First-principles data

Compound; System; Functional; Remark; Result
otherwise Cl-covered Si(001)-2×1; reaction GeH3SiH3(g) → GeH2SiH3* + H* (dissociative adsorption) at the two atoms of one dimer (bare Si and bare Si), 2.36 nm² cell; RPBE//r2SCAN+rVV10; r2SCAN+rVV10 missed its lab check on barriers; "barrier height ΔE‡ referenced to the adsorbed reactant state 0.33 eV; E(TS) − E(separated reactants) 0.25 eV; activation barrier for the reverse reaction 1.91 eV"
fluorinated α-Al2O3 (0001) surface with an F coverage of 10.2 nm⁻²; ligand transfer F* + BCl3 → Cl* + BFCl2, which hands Cl to a top Al atom (originally bonded to 2 O and 2 F), surface unit cell of 1.37 nm²; r2SCAN+rVV10; "this method missed its lab check on barriers; a lower path may exist; the starting site has a lower form"; "intrinsic barrier from the adsorbed state 0.07 eV; energy of the TS referenced to the separated reactants -0.43 eV; Ea,rev (from the adsorbed products) 0.33 eV"
GaAs (110) surface, otherwise clean; reaction H* + H* → H2(g) (recombinative desorption) at two bonded surface atoms (Ga-H and Sb-H), surface cell area 1.35 nm²; RPBE//r2SCAN+rVV10; r2SCAN+rVV10 missed its lab check on barriers; "ΔE‡ 0.96 eV; activation energy of the reverse reaction starting from the adsorbed products 1.33 eV"
hydroxylated α-cristobalite SiO2(101) with 4.9 single silanols per nm²; "reaction O-Co(acac)2* + H2O → O-Co(OH)(acac)* + Hacac (co-reactant's ligand exchange; following O-H* + Co(acac)3 → O-Co(acac)2* + Hacac; the grafted Co is bonded to one O and one OH of the surface), surface cell area 1.63 nm²"; rev-vdW-DF2//r2SCAN+rVV10; "r2SCAN+rVV10 missed its lab check on barriers; a lower path may exist; a spin crossing wasn't calculated"; "forward reaction barrier from the adsorbed state 0.96 eV; activation energy of the reverse reaction starting from the adsorbed products 0.02 eV"